Calculated properties

We ran PBEsol on HSE06 geometries on Si-site Ir in quartz (SiO2) in P3_221 (charge -3, spin 1, about C1 symmetry, nucleus: Si with 4 O at 1.56 to 1.65 Å, 3.36 Å from the atom with the most spin) (remark: the ground state is unsure) and found that its net unpaired spin inside the atomic Voronoi polyhedron is 0.015 electrons.
We ran transition-state theory on optB88-vdW//r2SCAN+rVV10 on the reaction Ru(PhEt)(Et-chd·H)* + H2 → RuH(PhEt)* + Et-chd·H2 on amorphous TiO2 with 4.1 OH per nm², carrying the product of O-H* + Ru(PhEt)(Et-chd) → O-Ru(PhEt)(Et-chd·H)* (1.46 nm² cell, gas at 10 Pa) (remark: not checked against measurements; a higher saddle may lie on the way; a lower path may exist; one patch of a glass that a learned potential made; the precursor's own reaction is doubtful; the saddle may be that of another motion; with estimated vibrations) and found that its log₁₀ of the net reaction rate per surface site (s⁻¹) at 150 °C, side reactions ignored is -10.2, its log₁₀ of the net reaction rate per surface site (s⁻¹) at 250 °C, side reactions ignored is -7.5, its log₁₀ of the net reaction rate per surface site (s⁻¹) at 350 °C, side reactions ignored is -5.7 and its log₁₀ of the net reaction rate per surface site (s⁻¹) at 450 °C, side reactions ignored is -4.3.
When the B–vacancy complex (B_Ge–V_Si) in zincblende SiGe in F-43m (ordered-alloy cell, N↑ − N↓ equivalent to 2 μB with defect charge -1 and 1 μB with defect charge -2) is calculated with DFT-HSE06 (remark: the spin is unsure; the pair isn't bound at some charges; from an extrapolated curve; such barriers missed their lab check, and real ones can be far lower), the classical thermal barrier for electron capture from the 1D configuration-coordinate model, starting charge state -1 is 0.01 eV and the hole capture barrier Eb (classical, CCD, initial charge state q = -2) is 1.13 eV.
We ran PBEsol on r2SCAN+rVV10 geometries on free-standing HfO2(111) (rhombohedral R3 parent phase, thickness of 3 cation layers) (indexed to lattice parameters 5.1, 5.1 and 5.1 Å, clean slab, sides designated by its bulk-truncated polarization) (remark: not checked against measurements; the film left that phase as it relaxed, and what it became depends on the search) and found that its slab energy in excess of the bulk crystal divided by the total area of both surfaces is 1.055 J/m2, its energy above the bulk monoclinic (P21/c) polymorph is 675.7 meV per cation and its vacuum level (VL) offset of the +P face with respect to the −P face is 0.00 eV.
When adsorbed NH on the Co/Si-terminated (110) surface of CoSi2 (A = 1.21 nm²) is calculated with r2SCAN+rVV10//rev-vdW-DF2 (remark: not checked against measurements; the surface itself rearranges; a structure isn't fully relaxed; may be far too high, as forms that rebuild the surface were set aside), the adlayer formation energy per adsorbate at 14.8/nm², with gaseous NH3 and H2 as reference states is -0.20 eV.
We ran r2SCAN+rVV10 on wurtzite Ga0.75Sc0.25N with Gd on 16.7% of the cation sites (stress-free, one quasi-random Ga28Sc12Gd8N48 cell) (remark: not checked against measurements) and found that its stiffened longitudinal acoustic velocity along c is 6.25 km s⁻¹.
We ran DFT (LDA) on P42/nmc tetragonal ZrO2, Ca on 3.12% of cation sites, compensating O vacancies on 1.56% of O sites (epitaxial constraint: polar phase (111), biaxial strain +2%, orientation of lowest energy for this phase, 1 SQS, Zr31CaO63) (remark: not checked against measurements; the tetragonal cell is distorted, and is tetragonal only on average) and found that its computed E_gap (counting any defect levels) is 3.85 eV.
When the vapor-phase conversion of SnCl4 and CH3 into SnCl3 and CH3Cl by an abstraction mechanism is calculated with transition-state theory with Eckart tunneling on PBE0-D3(BJ)//ωB97X-D3(BJ), the log₁₀[k∞(100 °C)/(cm³ molec⁻¹ s⁻¹)] is -16.5, the log₁₀[k∞(200 °C)/(cm³ molec⁻¹ s⁻¹)] is -15.6, the log₁₀[k∞(300 °C)/(cm³ molec⁻¹ s⁻¹)] is -15.0 and the log₁₀[k∞(400 °C)/(cm³ molec⁻¹ s⁻¹)] is -14.6.